Calculated properties

Calculations on Ni3Fe3O8 (space group R-3m, no. 166) (transition: Curie) with r²SCAN linear response, Monte Carlo yield a TC (linear response) of 799 K. With r²SCAN linear response, Monte Carlo, we obtain for MgFe2Ir4Al (space group P4/mmm, no. 123) (transition: Curie) a TC (linear response) of 869 K.